Simulation summary

Formula; Case; Functional; Remark; Conversion energy ΔE_conv [eV]
pristine anatase TiO₂(101); reaction Ti* + SiBr4(g) → [1 Si in Ti's place]* + TiBr4(g) at a top Ti atom (originally bonded to 5 O), surface unit cell of 1.55 nm²; r2SCAN+rVV10; not checked against measurements; -0.31